{"formula": "ordered Hf0.5Zr0.25Ti0.25O2", "sg": "No. 121", "case": "-1.6% strain applied along the [100] axis", "xc": "PBE", "effective mass of electrons [m_e]": 2.77}
{"formula": "Y2Hf2O5Se2", "sg": "I4/mmm", "case": "at 4 GPa", "xc": "r2SCAN", "effective mass of electrons [m_e]": 0.51}
{"formula": "ordered Ga0.5Al0.5As0.5P0.5", "sg": "No. 8", "xc": "PBEsol", "remark": "doubtful", "effective mass of electrons [m_e]": 0.35}
{"formula": "LiBGeO4", "sg": "No. 82", "xc": "PBE", "effective mass of electrons [m_e]": 0.60}
{"formula": "La2ScYO6", "sg": "No. 123", "xc": "PBEsol", "effective mass of electrons [m_e]": 0.78}
{"formula": "GaSc3O6", "sg": "No. 146", "case": "under biaxial strain of -2% in the (0001) plane", "xc": "r2SCAN", "effective mass of electrons [m_e]": 1.75}
{"formula": "NaBa2LaTi4O12", "sg": "P4/mmm", "xc": "vdW-DF-C09", "remark": "doubtful", "effective mass of electrons [m_e]": 0.58}
{"formula": "GeSi2N4", "sg": "No. 6", "xc": "PBE", "effective mass of electrons [m_e]": 0.48}
{"formula": "ordered Ge0.25Si0.75O2", "sg": "No. 65", "case": "under biaxial strain of +1.5% in the (001) plane", "xc": "GLLB-SC", "effective mass of electrons [m_e]": 0.46}
{"formula": "LiBO2", "sg": "P21/c", "case": "-1.5% uniaxial strain along [001]", "xc": "revTPSS", "effective mass of electrons [m_e]": 0.60}
{"formula": "ordered In0.25Ga0.25Sc0.5N", "sg": "No. 160", "xc": "PBE", "effective mass of electrons [m_e]": 0.20}
{"formula": "YGa2Al3N6", "sg": "No. 8", "xc": "PBE", "effective mass of electrons [m_e]": 0.24}
{"formula": "Zn2HfSiO6", "sg": "R3", "xc": "PBE", "effective mass of electrons [m_e]": 0.36}
{"formula": "gallium telluride", "case": "nanosheet, +6% in-plane uniaxial strain perpendicular to the shortest lattice vector, other dimensions fixed", "xc": "WC", "effective mass of electrons [m_e]": 0.11}
{"formula": "CaPbHf2O6", "sg": "P4/mmm", "case": "on the lattice of SrPbHf2O6", "xc": "TPSS", "remark": "doubtful", "effective mass of electrons [m_e]": 0.46}
{"formula": "calcium metaniobate", "sg": "No. 136", "case": "under biaxial strain of -3.6% in the (001) plane", "xc": "rSCAN", "effective mass of electrons [m_e]": 1.37}
{"formula": "CuGaSiO4", "sg": "No. 9", "case": "under biaxial strain of -1% in the (001) plane", "xc": "PBE", "effective mass of electrons [m_e]": 1.41}
{"formula": "InAlSb2", "sg": "Cm", "case": "+1.5% biaxial strain in the (010) plane", "xc": "PBEsol", "remark": "doubtful: the gap is so narrow that the bands may be inverted", "effective mass of electrons [m_e]": 0.03}
{"formula": "BaLi2Se2", "sg": "No. 139", "xc": "WC", "remark": "doubtful", "effective mass of electrons [m_e]": 0.42}
{"formula": "W3MoS8", "sg": "Pmm2", "case": "+1.6% biaxial strain in the (010) plane", "xc": "rev-vdW-DF2", "remark": "doubtful", "effective mass of electrons [m_e]": 0.55}
{"formula": "Na3YBr6", "sg": "Fm-3m", "xc": "PBEsol", "effective mass of electrons [m_e]": 0.41}
{"formula": "Li2CdSnS4", "sg": "Pmn21", "case": "+1.5% biaxial strain in the (010) plane", "xc": "PBE", "effective mass of electrons [m_e]": 0.27}
{"formula": "ordered SrHf0.5Ti0.5O3", "sg": "No. 87", "xc": "PBE", "remark": "doubtful", "effective mass of electrons [m_e]": 0.77}
{"formula": "Y3Sc2GaN6", "sg": "P3m1", "case": "+1.6% biaxial strain in the (11-20) plane, other dimensions held", "xc": "PBEsol", "remark": "doubtful: the gap is so narrow that the bands may be inverted", "effective mass of electrons [m_e]": 0.24}
{"formula": "BaAg2SnS4", "sg": "No. 23", "case": "under biaxial strain of +0.5% in the (001) plane", "xc": "r2SCAN", "effective mass of electrons [m_e]": 0.31}
{"formula": "CaSnTi2O6", "sg": "No. 123", "xc": "LDA (VWN)", "remark": "doubtful", "effective mass of electrons [m_e]": 0.59}
{"formula": "aluminum phosphate", "sg": "No. 82", "case": "-2.25% equibiaxial strain in (001), other strain components zero", "xc": "LDA", "effective mass of electrons [m_e]": 0.55}
{"formula": "LuLiH2F2", "sg": "R3m", "xc": "optB88-vdW", "remark": "doubtful", "effective mass of electrons [m_e]": 4.57}
{"formula": "InGaO3 II", "case": "+3% strain applied along the [0001] axis", "xc": "PBE", "effective mass of electrons [m_e]": 0.19}
{"formula": "YSc2In2N5", "sg": "No. 71", "case": "under biaxial strain of +2% in the (100) plane", "xc": "PBEsol", "effective mass of electrons [m_e]": 0.39}
{"formula": "MnNiF4", "sg": "No. 65", "xc": "LDA+U", "remark": "not the ground state", "effective mass of electrons [m_e]": 1.76}
{"formula": "Ca5ZnO6", "sg": "P-6m2", "case": "-1.5% biaxial strain in the (0001) plane", "xc": "PBE", "effective mass of electrons [m_e]": 0.51}